Simulation summary

barium manganese silver arsenide (BaMnAgAs2) (I-4m2, tetragonal) | r2SCAN | average atomic basin volume of barium from Bader analysis 27.5 Å³ | average atomic basin volume of manganese from Bader analysis 14.3 Å³ | average atomic basin volume of silver from Bader analysis 20.3 Å³ | average atomic basin volume of arsenic from Bader analysis 28.5 Å³
copper ruthenium oxide (Cu2RuO5) (P4mm, tetragonal) | HSE06 | calculated VBM–CBM gap 3.17 eV
rubidium platinum neptunium sulfide (RbPtNp2S4) (Cmcm, orthorhombic) | r2SCAN | ħω_p 1.17 eV | Fermi-surface rms average of v_F 2.00 ×10⁵ m/s | ρ_0λ product 78.5 ×10⁻¹⁶ Ω m² | smallest principal plasma frequency 0.23 eV | ħω_p (max) 1.65 eV | resistivity–mean free path product along the best axis 44.7 ×10⁻¹⁶ Ω m²
strontium cobalt germanide (SrCo3Ge2) (P63/mmc, hexagonal) | r2SCAN | heat of formation -0.26 eV atom⁻¹